Calculated properties

## cadmium cobalt fluoride CdCoF₆ in R3̄
r2SCAN+U results
number of electrons in occupied 4d states per Cd atom: 9.9
band center ε_4d − E_VBM of occupied Cd states: -4.82 eV
number of electrons in occupied 3d states per Co atom: 6.7
band center ε_3d − E_VBM of occupied Co states: -3.46 eV
number of electrons in occupied 2p states per F atom: 5.6
band center ε_2p − E_VBM of occupied F states: -2.14 eV

## CrScO₂Br₂ in Pmm2
r2SCAN+U+rVV10 results
number of electrons in occupied 3d states per Sc atom: 1.3
band center ε_3d − E_VBM of occupied Sc states: -3.52 eV
number of electrons in occupied 3d states per Cr atom: 4.2
band center ε_3d − E_VBM of occupied Cr states: -2.64 eV
number of electrons in occupied 2p states per O atom: 5.0
band center ε_2p − E_VBM of occupied O states: -3.85 eV

## Sr2MgSbAs in Cmc21
r2SCAN+rVV10 results
number of electrons in occupied 5s states per Sb atom: 1.8
band center ε_5s − E_VBM of occupied Sb states: -8.42 eV
number of electrons in occupied 5p states per Sb atom: 4.9
band center ε_5p − E_VBM of occupied Sb states: -1.45 eV
number of electrons in occupied 4s states per As atom: 1.8
band center ε_4s − E_VBM of occupied As states: -9.86 eV

## Rb₃InSi₅O₁₄H₂ in Cc
r²SCAN results
number of electrons in occupied 4p states per Rb atom: 6.0
band center ε_4p − E_VBM of occupied Rb states: -8.39 eV
number of electrons in occupied 5s states per In atom: 0.5
band center ε_5s − E_VBM of occupied In states: -4.99 eV
number of electrons in occupied 5p states per In atom: 0.8
band center ε_5p − E_VBM of occupied In states: -3.26 eV

## strontium zinc scandium oxide Sr₂ZnScO₅ in Cmc2₁
r²SCAN results
number of electrons in occupied 3d states per Zn atom: 9.9
centroid of the occupied Zn 3d PDOS (EF = 0): -4.86 eV
number of electrons in occupied 3d states per Sc atom: 1.2
centroid of the occupied Sc 3d PDOS (EF = 0): -1.95 eV
number of electrons in occupied 2p states per O atom: 5.2
centroid of the occupied O 2p PDOS (EF = 0): -1.51 eV

## PtRb₂TeS in Imm2
r2SCAN+rVV10 results
number of electrons in occupied 4p states per Rb atom: 6.0
band center ε_4p − E_VBM of occupied Rb states: -11.55 eV
number of electrons in occupied 5d states per Pt atom: 9.0
band center ε_5d − E_VBM of occupied Pt states: -2.54 eV
number of electrons in occupied 5s states per Te atom: 1.8
band center ε_5s − E_VBM of occupied Te states: -11.01 eV

## Zn(NH₃)CO₃ in Pna2₁
r2SCAN+rVV10 results
number of electrons in occupied 2p states per N atom: 4.4
band center ε_2p − E_VBM of occupied N states: -5.42 eV
number of electrons in occupied 1s states per H atom: 0.4
band center ε_1s − E_VBM of occupied H states: -6.67 eV

## La2Au15Sn2 in R-3m
r²SCAN results
number of electrons in occupied 5s states per Sn atom: 1.6
centroid of the occupied Sn 5s PDOS (EF = 0): -7.22 eV
number of electrons in occupied 5p states per Sn atom: 2.8
centroid of the occupied Sn 5p PDOS (EF = 0): -3.55 eV